## LaCu4In (space group F-43m), K at the La position (K(La)), site fraction 1/4
r2SCAN+D3(BJ)-ATM results
energy of substitution: 2.59 eV

## Sr5Ga2Al3Sn (space group P-6m2), Si substituting for Ga, 1 in 6
DFT (r2SCAN) results
energy of substitution: 0.02 eV

## Y2Sc3InN6 (space group Pmmm), Si substituting for In, 1 in 4
DFT (r2SCAN) results
energy of substitution: -0.38 eV

## LuBi2O4At (space group P4/mmm), Mg at the Bi position (Mg(Bi)), site fraction 1/8
DFT (r2SCAN) results
energy of substitution: -1.85 eV

## TaWMo4Al2 (space group R-3m), Hf at the Ta position (Hf(Ta)), site fraction 1/4
hybrid DFT (HSE06) results
energy of substitution: 0.81 eV

## Hg5ZnSeTe5 (space group P1), Bi at the Te position (Bi(Te)) (site 4 of 5), site fraction 1/15
hybrid DFT (HSE06) results
remark: doubtful: it includes the strain energy of another functional's geometry
energy of substitution: 1.71 eV

## ZrSnS4 (space group P2_1), vanadium at the Zr position, site fraction 1/4
DFT (LDA) results
remark: doubtful: it includes the strain energy of another functional's geometry
energy of substitution: 3.00 eV

## orthorhombic AgCNS, Sn at the S position (Sn(S)), site fraction 1/8
DFT-PBEsol results
energy of substitution: 1.97 eV

## pyrochlore Y2V2O7, In at the vanadium position (In(V)), site fraction 1/8
hybrid DFT (HSE06) results
remark: doubtful: it includes the strain energy of another functional's geometry
energy of substitution: 4.91 eV

## YRuPdSi2 (space group I-4m2), Pb at the Si position (Pb(Si)), site fraction 1/10
hybrid DFT (HSE06) results
energy of substitution: 2.58 eV

## NbAu2 (space group P6/mmm), Cd substituting for Nb, 1 in 9
OFR2 results
remark: doubtful: it includes the strain energy of another functional's geometry
energy of substitution: 0.97 eV

## keithconnite (Pd20Te7), Se at the Te position (Se(Te)) (12-fold site), site fraction 1/14
SCAN+rVV10 results
remark: doubtful: it includes the strain energy of another functional's geometry
energy of substitution: 0.93 eV